Calculated properties

Crystal & Case & Method & min. WBI, W–O(ligand carboxyl) & Maximum bond order (Wiberg) between W and a coordinated carboxyl O & Wiberg bond order of the W–OH bond to the ligand's alcohol group & Wiberg bond index (WBI) of the W–oxo bond & Wiberg bond order of the W–hydroxide bond & Wiberg bond order between W and coordinated water \\
\hline
aqueous [WO(C6H6O7)(OH)(H2O)] & distorted octahedral, doublet, ligand bound by 1 alcohol OH and 2 carboxyl O, protonated at carboxyl O and coordinated alcohol O; ligand, in any protonation state: citrate & ωB97M-V/SMD//B3LYP-D4 with no outer waters & 0.48 & 0.59 & 0.20 & 1.83 & 0.78 & 0.40 \\